DFT results

With r2SCAN, we obtain for FeNi5 (C2/m, No. 12) a net magnetic moment of 1.1 μB/atom.
Calculations on zinc-blende BeSe (F-43m) with the relaxation of a second structure type (r²SCAN) yield a calculated change of the functional's gap to the rock-salt form of -2.81 eV and a change of volume to the rock-salt form of -13.5 %.